Simulation summary

- orthorhombic PdZrMg2 (Cmcm): DFT (r2SCAN) ε2^inter(3 eV) 8.9, ε2^inter(5 eV) 7.2